According to harmonic transition-state theory on optB88-vdW//rev-vdW-DF2, SiH4(ads) → SiH3(ads) + H(ads) on Si-terminated NiSi2(111), PF3-precovered at 1.7 nm⁻² (1.15 nm² of surface per periodic cell) (remark: the same calculation in rev-vdW-DF2 missed its lab check on clean surfaces' barriers) has a log10 of the forward rate constant in s⁻¹ at 200 °C of 3.6, a log10 of the forward rate constant in s⁻¹ at 300 °C of 4.9, a log10 of the forward rate constant in s⁻¹ at 400 °C of 5.9 and a log10 of the unblocked reaction probability per gas-surface encounter at 300 °C (no blocking by the layer) of -6.1.

At the RPBE ΔSCF on r2SCAN+rVV10 geometries level, an N atom (in H6NSi3; bonded to 3 Si, and to Pd of the surface) of reacted trisilylamine (split into H6NSi3 (on Pd) and 3 × H (on Pd)) on clean Pd(111) surface (0.95 nm⁻² coverage) (remark: not checked against measurements; other products may be lower) shows a work-function-corrected N 1s binding energy shift vs. N with 3 bonded Si neighbours in SiH3(NSi2H6) vapour (Φ of the adsorbate-free surface added) of -1.67 eV.

At the r2SCAN+rVV10 level, the reaction GaCH3* → Ga* + CH3* (decomposition of an adsorbed fragment; the group's CH3 moves to a surface Ge atom that is two bonds from its site) bridging the two atoms of one dimer (Si and Si) on otherwise clean Si0.5Ge0.5(001)-(2×1) strained to the Si lattice constant (−2.0%) (cell cross-section 2.36 nm² parallel to the surface) (remark: one random arrangement of the alloy; the surface rearranged as it relaxed) shows a ΔZPE‡ from the initial state of the path of -0.04 eV.

At the HSE06 level, the Sn_Hf–Cu_i complex in monoclinic HfO2 (space group P2_1/c) (charge 0, spin 1/2, about C1 symmetry, nucleus: O with 2 Hf at 2.02 to 2.10 Å and 1 Sn at 2.15 Å, 2.15 Å from the atom with the most spin) (remark: this charge is never the stable one) shows a p contribution to the site's PAW-sphere spin magnetisation of 0.060 electrons.